First-principles data

| crystal | symmetry | measured | functional | remark | result |
|---|---|---|---|---|---|
| Zn2TiON2 | Cmc21 | - | DFT-r2SCAN | - | E_above_hull 18 meV per atom; atomization energy per atom 4.58 eV/atom; D_calc 5.09 g/cc |
| PaTe2Br2 | C2/m | - | r2SCAN+rVV10 | - | net magnetic moment μ 0.00 μB/atom |
| NiHfAsO6 | P42nm | - | r2SCAN+U shifted to the HSE06 gap | - | ordinary refractive index at 589 nm 2.84; n (E ∥ c, λ = 589 nm) 3.09 |
| ZrMoZn | R-3m | - | DFT-r2SCAN | - | distance between nearest zinc atoms 2.59 Å; distance between nearest molybdenum atoms 2.61 Å; first-neighbor distance r(Mo–Zn) 2.66 Å; first-neighbor distance r(Zr–Zn) 3.02 Å |
| Ba2CaIr4Ge4 | Cmcm | - | DFT-r2SCAN | - | Fermi-level density of states g(E_F) in the presence of SOC 0.50 per eV per atom |
| Mg2Pd9Ag | P4/mmm | - | DFT-r2SCAN | - | modulus of rigidity (G) 43.7 GPa; E-modulus 119 GPa; negative ratio of transverse to axial strain 0.37; D_calc 10.1 g/cc; bulk modulus −V(∂P/∂V) 149 GPa; A_U 1.5 |
| θ-TaN | P-6m2 | - | DFT-r2SCAN | - | solar-weighted absorptance of an optically thick sample 60 %; visible transmittance T_vis at a film thickness of 10 nm 32 %; hyperbolic bandwidth 0.00 eV; average interband ε₂ between 800 and 2500 nm 6.3 |
| FeIrAl2 | Fm-3m | - | DFT-r2SCAN | - | first-neighbor distance r(Fe–Al) 2.55 Å; first-neighbor distance r(Ir–Al) 2.55 Å |
| ZnGaSb2 | I-42d | - | r2SCAN+rVV10 | - | electric field gradient V_zz at Zn 0.48 ×10²¹ V/m²; EFG asymmetry (Zn) 0.00; unsigned quadrupole coupling constant (QCC) of Zn 1.42 MHz; highest ν_NQR(Zn) 0.426 MHz; electric field gradient V_zz at Ga 0.15 ×10²¹ V/m²; EFG asymmetry (Ga) 0.00 |
| NbVSnC | P-3m1 | - | DFT-r2SCAN | - | C11 261 GPa; C12 105 GPa; C13 107 GPa; C33 242 GPa; C44 89.1 GPa; C14 -6.7 GPa |
| TaNbFe2 | P4/mmm | - | DFT-r2SCAN | - | first-neighbor distance r(Ta–Fe) 2.65 Å; first-neighbor distance r(Nb–Fe) 2.67 Å |
| La2Pd4In5 | Fmmm | - | DFT-r2SCAN | - | La 5d contribution to N(E_F) in states per eV per La atom 0.59; La 4f contribution to N(E_F) in states per eV per La atom 0.076; Pd 4d contribution to N(E_F) in states per eV per Pd atom 0.15; In 5s contribution to N(E_F) in states per eV per In atom 0.032; In 5p contribution to N(E_F) in states per eV per In atom 0.34 |
| barite-type BaBeF4 | - | BaBeF4 (phase not stated): refractive index = 1.461 (at 589 nm, greatest principal value), refractive index = 1.447 (at 589 nm, least principal value) | r2SCAN shifted to the HSE06 gap | - | refractive index at 589 nm for light polarized along a 1.48; refractive index n_b at 589 nm 1.47; n (E ∥ c, λ = 589 nm) 1.48 |
| NbRuSn | P-62m | - | DFT-r2SCAN | - | electric field gradient V_zz at Nb 6.28 ×10²¹ V/m²; EFG asymmetry (Nb) 0.85; unsigned quadrupole coupling constant (QCC) of Nb 48.6 MHz; highest ν_NQR(Nb) 7.60 MHz; electric field gradient V_zz at Sn 14.3 ×10²¹ V/m²; EFG asymmetry (Sn) 0.20 |
| CuMg14ZnO16 | P4/mmm | - | r2SCAN shifted to the HSE06 gap | - | n(0) 1.74; ε_inf 3.03; refractive index n (λ = 589 nm) 1.78; optical anisotropy Δn in the long-wavelength limit 0.148; birefringence (λ = 589 nm) 0.228; Abbe number (ν_d) 15 |
| BaPtGe2 | Cmcm | - | DFT-r2SCAN | - | E_f -0.75 eV/atom |
| Na2HoPuTe4 | P2/m | - | DFT-HSE06 | 4f levels left out | calculated minimum vertical gap between the valence and conduction bands 1.76 eV |
| CCl3F | Pbca | - | r2SCAN+rVV10 | - | average Bader charge of C 1.06 e; average Bader charge of Cl -0.13 e; average Bader charge of F -0.66 e |
| KLiGa2H8 | R-3 | - | r2SCAN with spin–orbit coupling | - | spin splitting ΔE_VB 0.00 meV; coefficient α of the SOC-induced valence-band spin splitting 0.00 eV Å; CB spin splitting 0.00 meV; CB spin-splitting coefficient α 0.00 eV Å |
| Sc6C2OS3 | C2/m | - | DFT-r2SCAN | - | 3d orbital population per Sc atom (occupied states) 1.7; occupied Sc 3d band centre relative to E_F -3.52 eV; 2p orbital population per C atom (occupied states) 3.5; occupied C 2p band centre relative to E_F -2.72 eV; 2p orbital population per O atom (occupied states) 5.0; occupied O 2p band centre relative to E_F -6.00 eV |
| Sr3US6 | R-3c | - | r2SCAN+rVV10 | - | electric field gradient V_zz at S 1.24 ×10²¹ V/m²; EFG asymmetry (S) 0.36; unsigned quadrupole coupling constant (QCC) of S 2.08 MHz; highest ν_NQR(S) 1.06 MHz |
| CsUOSe2 | P21/m | - | r2SCAN+rVV10 shifted to the HSE06 gap | - | real part of the refractive index at 589 nm with the electric field 25° off the a axis 2.05; index of refraction at 589 nm for light polarized 40° from the c-axis 2.22; refractive index n_b at 589 nm 2.41 |
| FrBiPo2 | R-3m | - | r2SCAN+rVV10 | - | hole effective mass in the ab plane 0.68 m_e; hole effective mass along [001] 2.5 m_e |
| C3H10Cd2N2Se2 | Cmc21 | - | r2SCAN+rVV10 | - | E_above_hull 54 meV per atom; atomization energy per atom 3.70 eV/atom; D_calc 3.19 g/cc |
| Ag3Pd3Te8 | R-3m | - | r2SCAN+rVV10 | - | E_f -0.14 eV/atom |
| La4SbTe2S | P2/m | - | r2SCAN+rVV10 | - | D(E_F) 0.49 per eV per atom |
| MgCoNiGa | F-43m | - | DFT-r2SCAN | - | first-neighbor distance r(Co–Ga) 2.54 Å; first-neighbor distance r(Mg–Co) 2.54 Å; first-neighbor distance r(Mg–Ni) 2.54 Å |
| Pt3Cu4 | R3 | - | DFT-r2SCAN | - | D(E_F) 0.53 per eV per atom |
| CsMgUF6 | Imma | - | r2SCAN+U | - | E_f -3.69 eV/atom |
| BaRhIn2 | Cmcm | - | DFT-r2SCAN | - | electric field gradient V_zz at In 10.2 ×10²¹ V/m²; EFG asymmetry (In) 0.05; unsigned quadrupole coupling constant (QCC) of In 190 MHz; highest ν_NQR(In) 31.7 MHz |
| ReTeSeCl4 | I-4 | - | r2SCAN+rVV10 | - | Se 4p-band center vs. VBM (occupied states) -3.34 eV; 3p orbital population per Cl atom (occupied states) 5.4; Cl 3p-band center vs. VBM (occupied states) -2.43 eV |
| Na2BaH4 | Cmcm | - | DFT-HSE06 | - | calculated band-gap energy 3.92 eV |